Calculated properties

| Crystal | Symmetry | Case | Functional | Remark | Result |
|---|---|---|---|---|---|
| Cu4Mg4NiO9 | C2/m, monoclinic | (80-1) face | DFT (r2SCAN) | - | surface energy per unit area 0.66 J m-2 |
| Th3Ni3Sb4 | I-43d, cubic | - | DFT (r2SCAN) | - | E_form -0.99 eV atom⁻¹ |
| LiHg2InS4 | I-4 | (110) surface | r2SCAN+rVV10 | - | surface energy per unit area 0.56 J m-2 |
| NiTe3 | P-3m1, trigonal | compare: mixture | RPBE against the same mixture relaxed again | - | RPBE energy relative to the mixture of competing phases 73 meV atom⁻¹ |
| RbV3O8 | P21/m, monoclinic | - | r2SCAN+rVV10 | - | average volume per atom 13.3 A^3/atom |
| YZn2 | P6/mmm, hexagonal | (0001) face | DFT (r2SCAN) | - | surface energy per unit area 1.26 J m-2 |
| γ-Nb4N3 | I4/mmm, tetragonal | - | DFT (r2SCAN) | - | E_form -1.14 eV atom⁻¹ |
| KHf2GeTe2 | P-3m1, trigonal | - | r2SCAN+rVV10 | - | magnetic moment 0.00 μ_B/atom |
| WOsSi | F-43m | - | DFT (r2SCAN) | - | E_form -0.18 eV atom⁻¹ |
| SrTh2ON2 | I4/mmm, tetragonal | - | DFT (r2SCAN) | - | E_form -2.06 eV atom⁻¹ |
| RbSnCl3 | P21 | - | r2SCAN+rVV10 | - | average volume per atom 29.8 A^3/atom |
| Co3Ir2Zn2Ga4 | P-3m1, trigonal | - | DFT (PBEsol) | - | density ρ 11.00 g cm⁻³; ΔE vs. competing phases 85 meV atom⁻¹; density of states at the Fermi energy 0.63 per eV per atom |
| Mg2CdZn2S5 | Pmm2, orthorhombic | carriers: holes | hybrid DFT (HSE06) | - | smallest principal hole effective mass (HSE06) 0.30 m₀; assured hole density-of-states effective mass (HSE06) 1.07 m₀; hole Fermi surface complexity factor (HSE06) 1.9; assured hole Fermi surface complexity factor (HSE06) 1.9; smallest HSE06-calculated vertical energy distance from the hole band to the next band near the VB edge 0.12 eV |
| Ga3RhO6 | R-3, rhombohedral | - | DFT (r2SCAN) | - | E_form -1.75 eV atom⁻¹ |
| Ba16OsW7O40 | Cm | - | DFT (r2SCAN) | - | E_form -2.86 eV atom⁻¹ |
| ZrSnO3 | P21/c, monoclinic | - | hybrid DFT (HSE06) | - | computed Eg 1.90 eV |
| Pb3HfO8 | C2/c | - | hybrid DFT (HSE06) | - | average volume per atom 13.2 A^3/atom |
| CsRh4Ge3 | P4/mmm, tetragonal | - | DFT (PBEsol) | - | density ρ 7.65 g cm⁻³; ΔE vs. competing phases 87 meV atom⁻¹; density of states at the Fermi energy 0.27 per eV per atom |
| ScHf6TaGe16 | C2, monoclinic | (130) face | DFT (r2SCAN) | - | r2SCAN molecular adsorption energy of H2 -0.56 eV |
| chalcopyrite MgSiAs2 | I-42d | - | r2SCAN+rVV10 | - | magnetic moment 0.00 μ_B/atom |
| Cd2Cr3IrSe8 | P4332, cubic | - | DFT (r2SCAN) | - | maximum on-site magnetic moment 2.94 Bohr magnetons; μ0M 0.33 T; energetic preference for ferromagnetism over the lowest-lying alternative ordering 5 meV per magnetic atom |
| TbNiGe | Pnma, orthorhombic | (101) face | RPBE | - | Ead of C using RPBE 2.56 eV |
| RbMgAs | P4/nmm | - | hybrid DFT (HSE06) | - | computed Eg 1.78 eV |
| Mn5AlB6 | Pmmm, orthorhombic | - | DFT (r2SCAN) | - | bulk modulus K 160 GPa |
| ordered Na1.5Li1.5Sb | P-4m2, tetragonal | (101) face | r2SCAN+rVV10 | - | surface energy per unit area 0.48 J m-2 |
| MgSc8(SH)6Se2S8 | C2 | - | DFT (r2SCAN) | - | average volume per atom 20.3 A^3/atom |
| CuPd(NO3)4 | P21, monoclinic | - | r2SCAN+U+rVV10 | - | shear elastic modulus 9 GPa; modulus of elasticity 22 GPa |
| AgBiS2 | P3121, trigonal | - | a fit to the RPA's screening (on r2SCAN's bands) | - | inverse screening radius 1.27 Å⁻¹ |
| BaPbSnF6 | P4/nmm | - | r2SCAN+U | - | density ρ 6.14 g cm⁻³; ΔE vs. competing phases 3 meV atom⁻¹ |
| La4V3SiO16 | C2 | - | r2SCAN+U | the magnetic order is undecided | magnetic moment 0.04 μ_B/atom |
| Zr2Mn3Ge | P63/mmc, hexagonal | - | DFT (r2SCAN) | - | shear elastic modulus 81 GPa; modulus of elasticity 189 GPa |
| NaSr4GdAg6(AsO4)6 | P1, triclinic | - | DFT (r2SCAN) | - | bulk modulus K 74 GPa |